DFT-r2SCAN predicts that Y2FeCo2 (Cmce) has a net magnetic moment μ of 0.00 μ_B/atom.
DFT-r2SCAN predicts that Zr2TlC (P63/mmc) has a net magnetic moment μ of 0.00 μ_B/atom.
DFT-r2SCAN gives Sr3TiO5 (Pmmn) a net magnetic moment μ of 0.00 μ_B/atom.
DFT-r2SCAN gives ordered CdSe0.8S0.2 (P3m1) a net magnetic moment μ of 0.00 μ_B/atom.